Computed values

rVV10 run on HfNbSe2Te2 in P-3m1, #164 finished: formation energy = -0.82 eV/atom
r2SCAN run on TaV2MoP4 in Pmm2, #25 finished: formation energy = -0.86 eV/atom
MACE-MPA-0 (machine-learned potential) run on CdMgTe2 in Pmm2 finished: formation energy = -0.69 eV/atom
HSE06 run on Au8SnSi in P-42m finished: formation energy = 0.04 eV/atom
LDA run on TaHfW4Mo2 in P-4m2, #115 (remark: doubtful: it includes the strain energy of another functional's geometry) finished: formation energy = -0.06 eV/atom
r2SCAN run on Sr3CaHg8 in Cm finished: formation energy = -0.55 eV/atom
PBEsol run on Ni2CuIn in Fm-3m finished: formation energy = -0.07 eV/atom
AM05 run on Y2Pt3PdGa2 in P3m1 finished: formation energy = -1.00 eV/atom
MS2 run on HfTiZrPd in P4mm, #99 (remark: doubtful: it includes the strain energy of another functional's geometry) finished: formation energy = -0.32 eV/atom
MS2 run on WNi2 in Cmcm (remark: doubtful: it includes the strain energy of another functional's geometry) finished: formation energy = -0.04 eV/atom
PBEsol run on La6CuAuGa4 in I4/mmm, #139 finished: formation energy = -0.50 eV/atom
r2SCAN run on C5Si3 in Pm finished: formation energy = 0.09 eV/atom
r2SCAN+D3(BJ)-ATM run on LiCaCl3 in R3c, #161 (remark: doubtful: it includes the strain energy of another functional's geometry) finished: formation energy = -2.52 eV/atom
TPSS run on Rh4NiPtAl6 in I4/mmm (remark: doubtful: it includes the strain energy of another functional's geometry) finished: formation energy = -0.98 eV/atom
MACE-MPA-0 (machine-learned potential) run on BaY2O2 in I4/mmm, #139 finished: formation energy = -2.41 eV/atom
LDA run on ordered As0.5P0.5Bi2 in Cm, #8 finished: formation energy = 0.13 eV/atom
SOGGA run on V3InO6 in R3, #146 finished: formation energy = -2.05 eV/atom
r2SCAN run on YZrAg4 in Cmmm, #65 finished: formation energy = -0.17 eV/atom
LDA run on TiNiSb in P4/nmm, #129 (remark: doubtful: it includes the strain energy of another functional's geometry) finished: formation energy = -0.47 eV/atom
MS-PBEl run on Mg4IrRhSn2 in P-6m2 finished: formation energy = -0.46 eV/atom
rev-vdW-DF2 run on InAl3AsBi3 in Amm2 finished: formation energy = -0.04 eV/atom
HSE06 run on Cd4ZnS4Te in Imm2, #44 finished: formation energy = -0.74 eV/atom
PET-OMat-S (machine-learned potential) run on TlScTe2 in R3m, #160 finished: formation energy = -0.93 eV/atom
PBEsol run on NbIr2 in Cmcm, #63 finished: formation energy = -0.46 eV/atom